DFT results

Compound & Symmetry & System & Method & Remark & ω$_{max}$(Γ) [cm^-1] \\
\hline
BaSrTi$_{2}$O$_{6}$ & Pmm2 & at 3 GPa & DFT (PBEsol) & without LO-TO splitting & 736 \\
CoNi$_{3}$SiGe$_{3}$ & Pm & - & MACE-MPA-0 (machine-learned potential) & without LO-TO splitting & 338 \\